Calculated properties

Crystal; System; Theory; Remark; Ir 4f7/2 binding energy (referenced to the Fermi level, calibrated to one measured line) [eV]; XPS chemical shift of Ir 4f7/2 from the substrate component [eV]; Initial-state Ir 4f7/2 chemical shift referenced to the substrate signal [eV]; Ir 4f7/2 core-level shift from the substrate line (final-state part only) [eV]
bare (111)-oriented iridium surface; "surface Ir atom (bonded to 9 Ir, and to O of the adsorbate; 0.1 Å above the adsorbate-free surface's top heavy atom; one of 4 alike) beside the adsorbed product of the step O2 → O* + O* (O2 dissociates at its O-O bond), surface coverage 0.98 nm⁻²"; r2SCAN ΔSCF on r2SCAN+rVV10 geometries; the product may have lower forms; 60.55; -0.26; -0.26; 0.00